DFT results

Calculations on a surface W atom (bonded to 10 W, and to F and W of the adsorbate; level with the adsorbate-free surface's top heavy atom; one of 2 alike) beside the adsorbed product of the step WF6 → WF5* + F* on uncovered (110) face of tungsten (at a coverage of 0.88/nm²) with r2SCAN on r2SCAN+rVV10 geometries (remark: the product may have lower forms) yield a W Bader charge (ground state) of 0.21 e and a q_Bader(W) with the core hole (hole charge included) of -0.40 e.
With PBE0-D3(BJ), we obtain for the gas-phase reaction WCl2(NMe2)4 → WCl2(NMe2)3 + NMe2 a d_reactant(W-N), leaving ligand of 1.982 Å, an overall Wiberg-Mayer bond order between the leaving ligand and the rest of the complex of 0.97, a relaxed force constant of the breaking bond of 319 N/m, a q_Bader(LG), reactant (LG = leaving group) of -0.36 e and a vertical electronic dissociation energy (unrelaxed fragments) of 313 kJ mol⁻¹.
With ωB97X-D3(BJ), we obtain for gaseous IrBr(CO)2⁻ (doublet, anion of: bromodicarbonyliridium) an Ir–Br distance of 2.490 Å, a r(Ir-C) (center to ligand) of 1.831 Å, a smallest ∠(Br–Ir–C) of 122 deg, a ∠(Br–Ir–C)_max of 143 deg and a θ(C–Ir–C) of 96 deg.
With PBE0-D3(BJ)//ωB97X-D3(BJ), we obtain for the gas-phase dissociative electron attachment e⁻ + BCl2(NHMe) → BCl(NHMe)⁻ + Cl (remark: not checked against measurements) a thermodynamic threshold energy at 0 K of 4.59 eV.
With r2SCAN+rVV10 with PBEsol's Born charges and ε∞, we obtain for anatase TiO2 with 2 Gd for Ti and 1 O vacancy in 8 formula units (lowest arrangement found, stress-free, space group P1, the ideal anatase cell's axes a ≤ b, single domain at 0 K and fixed strain) (remark: this method missed its lab check; the anatase cell is probably only metastable; the anatase cell is partly reconstructed) an average static permittivity ⟨εs⟩ of 25.3, an a-axis static dielectric constant of 28.8, a static dielectric constant along b of 21.6 and a static relative permittivity along the c axis of 25.4.
With RPBE on r2SCAN geometries, we obtain for Si on Al's site at the antiphase boundary on (110) in IrAl in Pm-3m (with a shift of 1/2[1-11], after sliding sideways from the ideal structure) (remark: not checked against measurements; the reference site may not be converged) a ΔE_seg (site adjacent to the fault plane, nearest position, negative = segregation favored) of -0.871 eV.
Calculations on the reaction CCHCHCCHO* → CCHCHC* + HCO* on Ir(111) with rev-vdW-DF2 yield a d(C–C) at the saddle point for the bond being cleaved of 1.88 Å, an absolute value of the transition-state imaginary frequency, frozen slab of 414 cm-1, a net atomic Bader charges summed over the adsorbate in the transition state of -0.90 e and a change in forward activation energy on including zero-point energy of -0.06 eV.
Calculations on bromine on a lattice site in tantalum in Im-3m, #229 with RPBE + defect scattering theory yield a Δρ0/c in the dilute limit of 7.53 μΩ cm per at.%.
With r2SCAN on HSE06 geometries, we obtain for gold on a lattice site in diamond cubic silicon in Fd-3m, #227 (charge 0, spin 1/2, about C1 symmetry, nucleus: Si with 3 Si at 2.33 to 2.36 Å and 1 Au at 2.44 Å, with the most spin) (remark: not the lowest state that a search found; the ground state is unsure) an atomic spin population (Voronoi partitioning) of 0.201 electrons.
Calculations on a C atom (bonded to H, C and S, and to Ru of the surface) of intact adsorbed thiophene on Ru(0001)-p(2×2)-O (θ = 1/4, hcp sites) (at a coverage of 0.99/nm²) with PBEsol ΔSCF on r2SCAN+rVV10 geometries (remark: not checked against measurements; partly dissociated, with a bond stretched by over 18%; a bond of the surface opens) yield a core-level C 1s binding-energy shift (relative to C bonded to H, C and S in gaseous thiophene, after adding the adsorbate-free surface's work function) of -1.32 eV.
With HSE06+rVV10 on r2SCAN+rVV10 geometries, we obtain for one Ag atom on free-standing monolayer 1H-MoS2 with two neighbouring S vacancies in the upper face (where it lands from above, in a periodic sheet of 79 atoms) a HOMO energy relative to the vacuum level on the atom's side of -5.46 eV and a lowest unoccupied level relative to vacuum on the atom side of -4.61 eV.
Calculations on nitrogen incorporated in place of oxygen in an amorphous oxide of In, Ga and Zn in the atomic ratio 5:1:6 (O site with d(O–Zn) = 2.02, 2.24 Å and d(O–In) = 2.14, 2.36 Å in the defect-free cell, εF at CBM, μ = ½E(N2) and ½E(O2)) with HSE06 hybrid DFT (remark: a learned potential made the glass; not checked against measurements, and a related check on crystals missed; one site in one model) yield a formation energy at charge +1 of 4.65 eV and a formation energy at charge -1 of 4.16 eV.